First-principles data

r2SCAN with HSE06 band edges run on ZnRb2H4 in Pnma, Cu dopant on a Zn site finished: (+1/0) defect level above the top of the valence band = 2.52 eV, (+1/0) defect level below the bottom of the conduction band = 2.68 eV, (0/-1) defect level above the top of the valence band = 2.77 eV, (0/-1) defect level below the bottom of the conduction band = 2.42 eV
r2SCAN run on Fe3Y2Si5 (110) surface in P4/mnc, top layer Y, then Si finished: work function Φ = 3.39 eV
r2SCAN with HSE06 band edges run on AlAg2BS4 in I-4, Sr dopant on an Ag site, site 2c at 0 0.5 0.25 finished: (+1/-1) defect level above the top of the valence band = 2.93 eV, (+1/-1) defect level below the bottom of the conduction band = 0.30 eV
r2SCAN with HSE06 band edges run on ordered LiTa0.125Nb0.875O3 in R3, interstitial H finished: (+1/0) defect level above the top of the valence band = 4.31 eV, (+1/0) defect level below the bottom of the conduction band = 0.73 eV